First-principles data

Calculations on the decomposition of MoO<sub>2</sub>Br<sub>2</sub>* to MoO<sub>2</sub>Br* + Br* over silicon-terminated tetragonal MoSi<sub>2</sub>(112) with preadsorbed chlorine (8.1 atoms/nm²) (in-plane cell area 1.24 nm²) with harmonic transition-state theory on optB88-vdW//rev-vdW-DF2 (remark: the same calculation in rev-vdW-DF2 missed its lab check on clean surfaces' barriers; the surface itself rearranges; an adsorbed state may be short-lived; the layer has a lower arrangement that the search missed; the barrier may be far too high, as the path may not begin at the reactant's lowest pose; the saddle has no imaginary mode on a rigid slab; the layer rearranges into a higher form than its reference, and a lower one may exist; may include a further rebuilding of the surface; may be too fast, as any rise to the separated fragments isn't counted) yield a log10 of the forward rate constant in s⁻¹ (200 °C) of -5.3, a log10 of the forward rate constant in s⁻¹ (300 °C) of -2.4 and a log10 of the forward rate constant in s⁻¹ (400 °C) of -0.4. With optB88-vdW//rev-vdW-DF2, we obtain for the reaction MoH2(EtCp)2* → MoH(EtCp)2* + H* on Mo(110) (remark: the same calculation in rev-vdW-DF2 missed its lab check; an adsorbate's ring lies on the surface, and has nearly left its metal; it probably has a faster way to split) an activation barrier from the adsorbed reactant of 0.16 eV. Calculations on the reaction CH3N(CH)CH2* → CH3NCH2* + CH* on Al-terminated Ni2Al3(10-11) with harmonic transition-state theory on r2SCAN+rVV10//rev-vdW-DF2 (remark: the same calculation in rev-vdW-DF2 missed its lab check on barriers) yield a log10 of the forward rate constant in s⁻¹ (200 °C) of 2.1, a log10 of the forward rate constant in s⁻¹ (300 °C) of 4.2, a log10 of the forward rate constant in s⁻¹ (400 °C) of 5.6 and a log10 of the backward rate constant in s⁻¹ (300 °C, per site at unit coverages) of -10.6. With PBEsol on r2SCAN geometries, we obtain for Y migration by the vacancy mechanism in NbN (space group P-6m2) (on Nb's site, paired with a vacancy of Nb) (remark: not checked against measurements; activation energies built on it missed their lab check) a migration barrier (within the (001) plane) of 3.17 eV, a upper bound on the migration barrier (in all three dimensions) of 3.40 eV and a top of the highest hop in which the guest moves (above the lowest guest-vacancy pair) of 1.67 eV. Calculations on a single O adatom on bare NiSi(010), in the setting Pnma, whose b is the shortest axis with transition-state theory on RPBE with r2SCAN+rVV10's prefactor (remark: the same calculation in r2SCAN+rVV10 missed its lab check on barriers; probably depends on the cell's size; the thin slab distorts; the surface is metastable, as it has a lower form) yield a rate per path of hopping in the easiest direction (25 °C) of 0.016 s⁻¹, a rate per path of hopping in the easiest direction (100 °C) of 15 s⁻¹, a rate per path of hopping in the easiest direction (250 °C) of 36000 s⁻¹ and a rate per path of hopping in the easiest direction (400 °C) of 2.7e+06 s⁻¹. With G0W0@ωB97X-D3(BJ)//ωB97X-D3(BJ), we obtain for gaseous TiCl3(OtBu) (name: (tert-butoxo)trichlorotitanium) (remark: not checked against measurements) a binding energy of occupied level 7 (counted from the highest, with levels of like energy grouped) of 13.3 eV, a binding energy of occupied level 8 (counted from the highest, with levels of like energy grouped) of 13.5 eV, a binding energy of occupied level 9 (counted from the highest, with levels of like energy grouped) of 13.8 eV, a binding energy of occupied level 10 (counted from the highest, with levels of like energy grouped) of 14.2 eV, a binding energy of occupied level 11 (counted from the highest, with levels of like energy grouped) of 14.8 eV and a binding energy of occupied level 12 (counted from the highest, with levels of like energy grouped) of 16.2 eV. Calculations on germanium-site magnesium (Mg<sub>Ge</sub>) in alpha-quartz germanium dioxide (space group #152) (total magnetic moment 0 μB for q = 0 and 1 μB for q = -1, metastable configuration at q = -1) with hybrid DFT (HSE06) (remark: it has rearranged away from the named sites) yield a transition level above valence band (0/-1) of 5.32 eV and a transition level below conduction band (0/-1) of 0.27 eV. With PBE0-D3(BJ)/SMD//B3LYP-D4, we obtain for the aqueous cleavage of the B-O bond of BF2-OSi(OH)3 (a cluster model of borosilicate glass) by F⁻ (3 further explicit waters, etchant at 1 mol/L, associative path) (remark: this method missed its lab check; the change with temperature is unreliable; the vibrations don't confirm a saddle) a log10 of the Eyring rate per bond in s⁻¹ (80 °C, 1 mol/L of etchant) of -1.0. With r2SCAN+rVV10, we obtain for NbCl<sub>5</sub> adsorbed on H-terminated Si(111), with one H on each top Si atom (not dissociated, surface concentration 0.87E14 cm-2) a net Bader charge on the adsorbate of -0.07 e and a vacuum level shift on adsorption of 0.13 eV. With DFT (r2SCAN), we obtain for helium interstitial migration in orthorhombic titanium monosilicide (space group #62) (highest-energy TS for 3D migration, He coordination: 1 Ti + 1 Si) (remark: rough, from a coarse k-mesh) a relaxation volume of 10.6 Å³. Calculations on an F atom (bonded to C, and to Ta of the surface) of intact adsorbed CHF3 on bare cubic TaN(100), distorted (coverage 0.65 per nm²) with r2SCAN on r2SCAN+rVV10 geometries (remark: the thin slab distorts; the surface is metastable, as it has a lower form) yield a Bader charge of F (ground state) of -0.69 e, a Bader charge of F (with the core hole, counting its charge) of -0.01 e and an adsorbate's gain of Bader electrons with the core hole (which overstates the charge transfer) of 0.45. Calculations on Ge on Y's site next to a vacancy of O in cubic Y2O3 (space group Ia-3) (charge 0, spin 1/2, on the Y site with 6 O at a mean 2.28 Å, about C1 symmetry) with r2SCAN on HSE06 geometries (remark: this charge is never the stable one) yield a net spin on all the Ge atoms of 0.38 electrons, a net spin on all the O atoms of 0.29 electrons and a net spin on all the Y atoms of 0.32 electrons. Calculations on an In atom (bonded to 5 O; 3.75 Å from the defect) at interstitial H (charge +1; as a hydroxyl; nearest metals In at 2.6 Å, In at 2.7 Å, In at 2.7 Å, In at 2.9 Å and In at 2.9 Å) in In<sub>2</sub>O<sub>3</sub> with an amorphous structure with DFT (r2SCAN) (remark: such values missed their lab check, which had only other elements; a learned potential made the glass) yield a quadrupole coupling C_Q of ¹¹⁵In of -237 MHz and a field-gradient asymmetry η of 0.56. With DFT (r2SCAN), we obtain for interstitial Be at the B core of the 30° Shockley partial in BAs (space group F-43m) (Burgers vector 1/6⟨112⟩, line along ⟨110⟩, glide plane (111), core structure: glide set, with its core atoms paired along the line, one defect per 13.5 Å of line) (remark: this method missed its lab check in Si) a binding energy to the dislocation (positive if they attract, Fermi level 0.11 eV above the valence band) of 1.59 eV and a binding energy to the dislocation (positive if they attract, Fermi level 0.7 eV above the valence band) of 2.77 eV. With DD-PBE0 on HSE06 geometries, we obtain for Mn on Mg's site in MgO (space group Fm-3m) (charge 0, spin 5/2, about Oh symmetry, nucleus: Mn with 6 O at 2.16 Å, part of the defect and with the most spin) (remark: transition-metal guests' couplings missed their lab check; the orbital term is left out, and may be large) an isotropic ⁵⁵Mn hyperfine coupling a of -165 MHz and an axial ⁵⁵Mn hyperfine coupling b (A∥ = a + 2b) of 0.00 MHz. With rev-vdW-DF2, we obtain for the NH<sub>3</sub>* + Cl* → NH<sub>2</sub>* + HCl* step on the (101) facet of θ-phase CuAl<sub>2</sub> with Al/Cu termination (remark: not checked against measurements) a reaction energy (each species adsorbed separately) of 1.20 eV. With hybrid DFT (HSE06), we obtain for N on O's site next to interstitial Li in monoclinic HfO2 (space group P21/c) (charge -1, spin 1/2, on the O site with 4 Hf at a mean 2.20 Å, about C1 symmetry, nucleus: Hf with 7 O at 2.04 to 2.26 Å, 5.76 Å from the atom with the most spin) (remark: hardly checked against measurements for such a metal; this charge is never the stable one; the orbital term is left out, and may be large; the isotropic part lacks core polarization) an isotropic ¹⁷⁷Hf hyperfine coupling a of 16.2 MHz and an axial ¹⁷⁷Hf hyperfine coupling b (A∥ = a + 2b) of -0.54 MHz. With ωB97X-D3(BJ), we obtain for gaseous Sc(NH2)Br2 a dipole moment of 2.90 D. Calculations on an isolated V adatom on Ni(100) with RPBE (remark: the same calculation in r2SCAN+rVV10 missed its lab check on barriers; functionals disagree on its spin) yield a hopping diffusion barrier in the easiest direction of 0.663 eV and a barrier for exchange with a surface atom of 0.750 eV. With HISS, we obtain for the magnesium–magnesium complex (Mg<sub>Si</sub>–Mg<sub>Si</sub>) in 4H-silicon carbide (hexagonal and quasi-cubic Si sites, net spin 2 μB at charge 0 and 3 μB at charge -1, metastable configuration at charge -1) (remark: the spin is unsure; may be a broken-symmetry spin state; such values missed their lab check) a vertical emission energy if radiative (electron capture at charge 0) of 2.22 eV, a vertical photoionization energy (electron release from charge -1) of 3.10 eV, a vertical emission energy if radiative (hole capture at charge -1) of 0.58 eV and a vertical photoionization energy (hole release from charge 0) of 1.46 eV. With DFT (r2SCAN), we obtain for an O atom (bonded to 1 In, 1 Ga and 1 Zn; 3.22 Å from the defect) at an O vacancy (charge 0; the missing O was bonded to 1 In, 1 Ga and 1 Zn; nearest metals Ga at 1.7 Å, In at 1.8 Å, Zn at 1.9 Å, Ga at 3.7 Å and In at 4.0 Å) in amorphous In-Ga-Zn-O (In:Ga:Zn = 1:2:1) (remark: not checked against measurements; a learned potential made the glass; with the core hole its sign may differ) an initial-state O 1s binding-energy shift (relative to its element's mean in the defect-free film) of -0.72 eV and an initial-state O 1s binding-energy shift (relative to the same atom without the defect) of -0.11 eV. With hybrid DFT (HSE06), we obtain for F on O's site in amorphous In-Ga-Zn oxide (In:Ga:Zn = 1:3:2) (at an O site originally bonded to Ga at 1.82 Å, Ga at 1.83 Å, Zn at 1.99 Å) (remark: a learned potential made the glass; not checked against measurements; one site in one model) a Fermi level, counted upwards from the conduction band minimum, at which the ion takes two electrons and parts into a neutral O vacancy and a distant ion (charge +1) of -0.06 eV. With DFT (r2SCAN), we obtain for zinc-blende GaN doped with 18.8% Mg on the cation sublattice and compensated by 6.25% vacancies on the N sublattice (zero external stress, random alloy modelled by one Ga<sub>39</sub>Mg<sub>9</sub>N<sub>45</sub> SQS) (remark: not checked against measurements) an energy relative to the wurtzite phase of 40.4 meV per formula unit. Calculations on an In atom (with a share of the trapped electrons; neighbours O at 2.09, 2.15 and 2.32 Å; nearest metal In at 2.85 Å; 3.81 Å from the defect) at interstitial H (charge -1; as a hydroxyl; nearest metals In at 2.5 Å, In at 2.5 Å, In at 2.6 Å, In at 2.8 Å and In at 3.2 Å) in amorphous indium gallium oxide with an atomic In:Ga ratio of 3:1 with DFT (r2SCAN) (remark: a learned potential made the glass; metals trap two of the electrons, and in HSE06 such forms are almost never as stable as charge +1; includes a lasting rearrangement of the glass) yield a gain of s electrons in the atom's sphere (relative to the same atom without the defect) of 0.19. Calculations on splitting of chemisorbed SiHI<sub>2</sub> into adsorbed SiHI and an iodine adatom on Si-terminated Mo<sub>5</sub>Si<sub>3</sub>(110) with r2SCAN+rVV10//rev-vdW-DF2 (remark: not checked against measurements) yield a reaction energy (each species adsorbed separately) of -0.57 eV. Calculations on Si-substituted wurtzite Al<sub>0.75</sub>Sc<sub>0.25</sub>N (cation-site fraction 6.25%) with compensating cation vacancies (cation-site fraction 2.08%) (biaxially strained (+2%) (0001) film, single Al<sub>32</sub>Sc<sub>12</sub>Si<sub>3</sub>N<sub>48</sub> SQS, coherent polarization reversal through the layered hexagonal phase) with HSE06 on r2SCAN+rVV10 geometries (remark: not checked against measurements) yield a switching barrier of 171.7 meV per formula unit. Calculations on the magnesium–beryllium complex (Mg<sub>Al</sub>–Be<sub>Al</sub>) in wurtzite aluminum nitride (space group #186) (charge -1, spin 1/2, about Cs symmetry, nucleus: N with 1 Be at 1.85 Å and 3 Al at 1.87 to 1.88 Å, 2.77 Å from the atom with the most spin) with r2SCAN on HSE06 geometries yield a quadrupole coupling eQVzz/h of ¹⁴N of 1.15 MHz and a net spin on the atom (in its Voronoi cell) of 0.138 electrons. Calculations on a single Pd adatom on bare InP(110) (including any reaction with the surface) with r2SCAN+rVV10 (remark: this method missed its lab check; an atom lies within the surface; it reacts with the surface, and a lower structure may well be missing) yield a binding energy against the free atom (positive if bound) of 3.89 eV. Calculations on a Zr atom (bonded to 6 O at 2.03 to 2.44 Å; 2.1 Å from the defect's centre; 4.8 Å into the amorphous Hf0.5Zr0.5O2 from the other interface) at an O vacancy (charge 0; 5.6 Å into the amorphous Hf0.5Zr0.5O2 from the interface) in a stack of a-Hf<sub>0.5</sub>Zr<sub>0.5</sub>O<sub>2</sub>/a-SiO<sub>2</sub> stack with PBEsol ΔSCF on HSE06 geometries (remark: atoms' shifts narrowly missed their lab check; one small model of the interface; includes a wider rearrangement of the stack) yield a core-level Zr 3d binding-energy shift (relative to the same atom without the defect) of -1.17 eV, an initial-state part of the Zr 3d shift (relative to the same atom without the defect) of -0.47 eV and a final-state (screening) part of the Zr 3d shift (relative to the same atom without the defect) of -0.70 eV. Calculations on V_O–N complex near the a-ZrO<sub>2</sub>/a-Al<sub>2</sub>O<sub>3</sub> interface (0.1 Å from interface 1 on the amorphous Al<sub>2</sub>O<sub>3</sub> side) with hybrid DFT (HSE06) (remark: one site in one model; includes a wider rearrangement of the stack; a lower structure may be missing; not checked against measurements) yield a binding energy (positive if bound) relative to a free N atom (charge +2 before and after) of 1.94 eV and a binding energy (positive if bound) relative to a free N atom (Fermi level at mid-gap of amorphous ZrO2) of 3.34 eV. Calculations on a carbon interstitial (C<sub>i</sub>) in m-zirconia (μ<sub>tot</sub>(q = +1) = 1 μB, μ<sub>tot</sub>(q = 0) = 0 μB) with hybrid DFT (HSE06) (remark: one charge is never the lowest (negative U)) yield a mass-weighted displacement ΔQ between the charge states (+1/0) of 1.95 amu^½ Å and a largest displacement of an atom between the charge states (+1/0) of 0.24 Å. With DFT (r2SCAN), we obtain for a regular Hf atom (as a self-trapping site) near the interface of amorphous HfO2 on amorphous InGaZn4O7 (0.6 Å into the amorphous HfO2 from interface 1, at a site bonded to 5 O, Fermi level at the VBM of amorphous InGaZn4O7) (remark: one site in one model; not checked against measurements) a formation energy from the neutral site as built (charge 0) of 0.00 eV.